Computed values

r2SCAN+rVV10 run on Mo₄S₄SeTe₃ (P3m1) (remark: doubtful: the gap is so narrow that the bands may be crossed or inverted) finished: calculated direct gap E_g,dir = 0.540 eV
DFT-PBE run on AlIn₅P₆ (P4̄m2) finished: formation enthalpy = -0.29 eV/atom
MACE-MPA-0 (machine-learned potential) run on LiHfZr2 (Pmm2), -1.5% uniaxial strain along [001] finished: strain energy per atom = 0.679 meV per atom, tension-positive uniaxial stress = -0.639 GPa
GLLB-SC run on ordered GeS₀.₂₅Se₀.₇₅ (Pm) finished: hole conductivity effective mass (directional harmonic mean) = 0.578 m_0
SevenNet-0 (machine-learned potential) run on Co₃Fe₁₃ (P4/mmm), biaxially strained by -1.5% in the (001) plane finished: mean atomic volume = 11.7 A^3/atom
DFT (LDA) run on MgZnSSe (P3m1) (remark: without LO-TO splitting) finished: ω_max(Γ) = 360 1/cm
PBE0 run on rhombohedral perovskite AlLaO₃, uniaxially strained by +2.25% along [112̄0] finished: calculated energy band gap = 5.94 eV; vs lab value: unstrained AlLaO3 (perovskite, R-3c): band gap = 5.6 eV
DFT-PBEsol run on rock-salt TiN (Fm-3m) (remark: without LO-TO splitting) finished: ω_max(Γ) = 535 1/cm
optB88-vdW run on Ag (Fm-3m) finished: bulk modulus B_0 = 98 GPa; vs lab value: bulk modulus = 100 GPa (fcc)
DFT (LDA) run on ordered In₀.₅Ga₀.₅N (P3m1) finished: formation enthalpy = -0.43 eV/atom
DFT-PBE run on alpha-WO₃ (P4/nmm) finished: calculated energy band gap = 0.55 eV; vs lab value: WO3 (P21/c): band gap = 2.6 eV (n-type)
DFT-PBE run on Ga₄P₃N (Cm), biaxially strained by +1.2% in the (010) plane finished: maximum first-shell bond length around gallium = 2.454 Å, out-of-plane strain normal to (010) = -0.714 %